β-Si3N4(0001) with 6.0 NH2 and 6.0 NH per nm², band of the twist of NH2 bonded to Hf and Si (one mode per cell) at the reacting site after the step N-H* + Hf(NMe2)4 → N-Hf(NMe2)3* + HNMe2, 1.5 nm² cell by rev-vdW-DF2 (remark: such values missed their lab check in r2SCAN+rVV10; the product may have lower forms) -> harmonic wavenumber 922 cm-1
ZrN [Fm-3m], free-standing 0.62 nm diameter [111] nanowire, 20 atoms per repeat, as Zr10N10, 300 K, current along the wire by RPBE on rescaled r2SCAN geometries (remark: not checked against measurements; gapped, so only thermal carriers conduct and the value is very unsure) -> ballistic conductance 0.147 G₀, ballistic conductance per cross-sectional area 0.0371 ×10¹⁵ S/m², ratio to the bulk's ballistic conductance per area 0.0324, ratio to the bulk's conductivity (at the same constant relaxation time) 0.0073